Computed values

* thermal Ir ALD on Ir(111) with (EtCp)Ir(CHD) as the precursor, O₂ as the first co-reactant and CH₃OH as the second, doses: 10 Pa for 2 s then 100 Pa for 10 s then 100 Pa for 10 s, with 5 s purges, chd: 1,3-cyclohexadiene: a mean-field microkinetic model on rev-vdW-DF2 (worse than guessing on published processes) (remark: this model missed its lab check; the model has no sink for the precursor's carbon, so any that stays limits growth; no growth of Ir, with solid C favoured; that may be false, as this functional puts deposition too far uphill; not yet steady) net Ir gain per ALD cycle at a substrate temperature of 200 °C 0.0094 atoms/nm²
* thermal IrSi ALD on IrSi(011) (Si termination, b < a < c) with IrCp(C2H4)2 precursor followed by SiH₃N(CH₃)₂ co-reactant, doses: 10 Pa for 2 s then 100 Pa for 10 s, with 5 s purges: a mean-field microkinetic model on rev-vdW-DF2 (worse than guessing on published processes) (remark: this model missed its lab check; growth from the precursor alone may be false; the model has no sink for the precursor's carbon, so any that stays limits growth; no growth of IrSi, with solid C favoured; that may be false, as this functional puts deposition too far uphill) net Ir gain per ALD cycle at a substrate temperature of 200 °C 0.00 atoms/nm², net Si gain per ALD cycle at a substrate temperature of 200 °C 0.00 atoms/nm²